DFT results

Mn₂Pd₃Pt₃ (P1, No. 1)
functional: PET-OMat-S (machine-learned potential)
remark: doubtful
Θ_D (elastic): 266.7 K

FeYZn₅ (P4/mmm, No. 123)
functional: MACE-MPA-0 (machine-learned potential)
remark: not the ground state
Θ_D (elastic): 282.6 K